Computed values

diamond-cubic Ge in Fd-3m, vanadium in an interstitial position, q = +2, S = 3/2, near-Td symmetry, experimental lattice parameters / PBEsol on HSE06 geometries / sum of Ge atomic spin populations 0.69 electrons / sum of V atomic spin populations 2.31 electrons
zinc-blende GeSi, substitutional Pd impurity at the Si site, ordered alloy, -1 charge state, spin-1/2, near-C1 symmetry / r2SCAN on HSE06 geometries (remark: not the lowest state that a search found; the ground state is unsure; sensitive to the k-mesh) / sum of Ge atomic spin populations 0.49 electrons / sum of Pd atomic spin populations 0.22 electrons / sum of Si atomic spin populations 0.28 electrons